First-principles data

* gas-phase dissociative electron attachment e⁻ + HNEtMe → C2H5 + NHMe⁻, parent molecule: ethylmethylamine: r²SCAN-D4//ωB97X-D3(BJ) (remark: not checked against measurements) thermochemical onset at 0 K 2.80 eV
* the gas-phase dissociative electron attachment e⁻ + NMe2Pr → (CH3)2NCH2CH2 + CH3⁻, parent molecule: N,N-dimethylpropylamine: CCSD(T)//ωB97X-D3(BJ) (remark: not checked against measurements) thermochemical onset at 0 K 3.71 eV
* gas-phase ion-pair formation e⁻ + PtMe(cod) → PtMe⁻ + cod⁺ + e⁻, cod: 1,5-cyclooctadiene: PBE0-D3(BJ)//ωB97X-D3(BJ) (remark: not checked against measurements) thermochemical onset at 0 K 9.21 eV
* the gas-phase dissociative electron attachment e⁻ + CFBrI2 → CBrI2⁻ + F: ωB97M-V//ωB97X-D3(BJ) (remark: not checked against measurements) thermochemical onset at 0 K 2.01 eV
* electron-attachment-induced SiH3 loss from gas-phase Si2H5 giving SiH2⁻: B2GP-PLYP-D3(BJ)//ωB97X-D3(BJ) (remark: not checked against measurements) thermochemical onset at 0 K 1.44 eV
* gas-phase dipolar dissociation e⁻ + IBr → I⁺ + Br⁻ + e⁻: CCSD(T)//ωB97X-D3(BJ) (remark: not checked against measurements) thermochemical onset at 0 K 8.67 eV
* gas-phase electron-impact dissociative ionization e + SeF6 → SeF5⁺ + F + 2e: B2GP-PLYP-D3(BJ)//ωB97X-D3(BJ) (remark: not checked against measurements) thermochemical onset at 0 K 14.44 eV
* ionizing electron–RuO2(OH)2 collision producing RuO2(OH) + OH⁺ + 2e in the gas phase: CCSD(T)//ωB97X-D3(BJ) (remark: not checked against measurements; some of this molecule's thresholds have a large triples correction) thermochemical onset at 0 K 15.76 eV
* electron-attachment-induced OH loss from gas-phase SnF(OH) giving SnF⁻: r²SCAN-D4//ωB97X-D3(BJ) (remark: not checked against measurements) thermochemical onset at 0 K 2.85 eV
* gas-phase negative ion formation via e⁻ + IrOF2 → IrF2⁻ + O: CCSD(T)//ωB97X-D3(BJ) (remark: not checked against measurements; some of this molecule's thresholds have a large triples correction) thermochemical onset at 0 K 1.45 eV
* the gas-phase ion-pair formation e⁻ + Mo(NtBu)2H → Mo(NtBu)H⁻ + NtBu⁺ (rearranged) + e⁻: r²SCAN-D4//ωB97X-D3(BJ) (remark: not checked against measurements; a ground state's spin is unsure) thermochemical onset at 0 K 10.07 eV
* gas-phase dissociative ionization e⁻ + Ta(tBu)Cl4 → Ta(tBu)Cl3 + Cl⁺ + 2 e⁻: ωB97M-V//ωB97X-D3(BJ) (remark: not checked against measurements) thermochemical onset at 0 K 16.59 eV